formula; space group; method; calculated energy gap [eV]
CGeSi14; P-42m; hybrid DFT (HSE06); 0.76
Bi3AsO7; P-1; HSE06@PBE; 3.21
gold(I) bromide; F-43m; RPBE+D3; 0.00
AlWB3; Cm; DFT (PBE); 0.00